Calculated properties

Within r2SCAN+rVV10, NiFe in Pm-3m (remark: doubtful: it includes the strain energy of another functional's geometry) is found to have a total energy with respect to the P42/mmc structure of 125.8 meV/atom.